- Sr₂ZrTiB₄O₁₂ (space group No. 2), gap: HSE06, wavelength: 589, thickness: 500: r2SCAN with independent particles and HSE06's gap, where absorption reaches 1 per μm threshold energy hν for an absorption coefficient of 1 per micron 5.05 eV